{"formula": "potassium copper sulfide (KCuS)", "sg": "Pnma", "case": "I_S center, site fraction 1/8", "xc": "PET-OMat-S (machine-learned potential)", "substitution energy [eV]": 1.35}
{"formula": "YGe2NbO8", "sg": "I-4m2", "case": "Si_Ge center (site 1 of 2), site fraction 1/8", "xc": "r2SCAN", "remark": "doubtful", "substitution energy [eV]": -3.60}
{"formula": "Pt2SSe3", "case": "Al_Pt center (next to 6 Se) in a sheet, site fraction 1/12", "xc": "r2SCAN", "substitution energy [eV]": -0.52}
{"formula": "A15 Nb3Bi", "case": "Pb_Bi center, site fraction 1/8", "xc": "MACE-MPA-0 (machine-learned potential)", "substitution energy [eV]": 0.32}
{"formula": "nickel dioxide", "case": "Cl_O center in a sheet, site fraction 1/24", "xc": "HSE06", "remark": "doubtful: it includes the strain energy of another functional's geometry", "substitution energy [eV]": 0.65}
{"formula": "vanadium manganese silicide (V3Mn4Si)", "sg": "R-3m", "case": "As_Si center, site fraction 1/4", "xc": "r²SCAN+rVV10", "remark": "doubtful: it includes the strain energy of another functional's geometry", "substitution energy [eV]": 1.08}
{"formula": "Sn4S5SeTe2", "sg": "Pm", "case": "Cl_S center (site 5 of 5), site fraction 1/10", "xc": "rVV10", "substitution energy [eV]": -0.66}
{"formula": "2H-niobium disulfide", "sg": "P63/mmc", "case": "As_S center, site fraction 1/16", "xc": "SevenNet-l3i5 (machine-learned potential)", "remark": "doubtful: it includes the strain energy of another functional's geometry", "substitution energy [eV]": 1.80}
{"formula": "K2Mg2AsBi", "sg": "P4mm", "case": "Cu_Mg center, site fraction 1/8", "xc": "MACE-MPA-0 (machine-learned potential)", "substitution energy [eV]": 1.43}
{"formula": "cobalt aluminum silicide (Co2AlSi2)", "sg": "P-3m1", "case": "Ru_Co center, site fraction 1/12", "xc": "AM05", "remark": "doubtful: it includes the strain energy of another functional's geometry", "substitution energy [eV]": 0.70}
{"formula": "In3GaS4", "sg": "Pm", "case": "Te substituting for S (site 4 of 4), 1 in 16", "xc": "r2SCAN", "substitution energy [eV]": 1.02}
{"formula": "wolframite nickel tungstate", "case": "Ce_W center, site fraction 1/4", "xc": "r2SCAN", "remark": "not the ground state; doubtful: it includes the strain energy of another functional's geometry", "substitution energy [eV]": -0.01}
{"formula": "L12 TiPt3", "case": "Mo_Pt center, site fraction 1/24", "xc": "PBEsol", "remark": "doubtful", "substitution energy [eV]": 0.75}
{"formula": "A15 Cr3Rh", "sg": "Pm-3n", "case": "Ca_Cr center, site fraction 1/24", "xc": "MACE-MPA-0 (machine-learned potential)", "remark": "doubtful: the cells may differ in a second way, such as a distortion that only some of them made, so their differences needn't come from the stated change", "substitution energy [eV]": 2.31}
{"formula": "Ta-W-Mo-Co compound TaWMoCo9", "sg": "R3m", "case": "Zr_Ta center, site fraction 1/4", "xc": "PET-OMat-S (machine-learned potential)", "substitution energy [eV]": 0.23}
{"formula": "Fe-Pd-Ni compound FePd2Ni7", "sg": "P2/m", "case": "In_Pd center, site fraction 1/6", "xc": "MACE-MPA-0 (machine-learned potential)", "substitution energy [eV]": -0.35}